Simulation summary

Formula & Space group & System & Method & Remark & Result \\
\hline
C15 Co$_{2}$Nb & #227 & $\mathrm{Cd_{Nb}}$ center, 1 in 8 & AM05 & doubtful: it includes the strain energy of another functional's geometry & substitution energy 2.1 eV \\
NiCoSi & #62 & $\mathrm{Mo_{Co}}$ center, 25% Mo & PBEsol+DMFT & - & largest lasting moment of a d shell in the paramagnet 0.489 μB; largest instantaneous moment of a d shell 1.738 μB \\
D019 Co$_{3}$W & - & $\mathrm{Ge_{W}}$ center, 1 in 6 & r²SCAN & doubtful: it includes the strain energy of another functional's geometry & substitution energy 0.2 eV \\
RhCrTi$_{2}$(110) slab & #123 & 4.2 Å film & r²SCAN & - & density of states within about 0.2 eV of the Fermi level 1.365 states/eV per atom \\
GaIn$_{5}$Mg$_{4}$ & #2 & - & HSE06 & - & density of states within about 0.4 eV of the Fermi level 0.345 states/eV per atom \\
GaIn$_{2}$AsSb$_{2}$(100) slab & #119 & 11.0 Å film & MACE-MPA-0 (machine-learned potential) & - & surface energy 0.4 J/m² \\
W$_{2}$V$_{2}$BC$_{3}$ & #8 & - & vdW-DF-cx & - & density of states within about 0.4 eV of the Fermi level 0.515 states/eV per atom \\
Mo$_{5}$Ta$_{4}$(110) slab & #139 & 6.8 Å film & PBEsol & - & work function 4.8 eV \\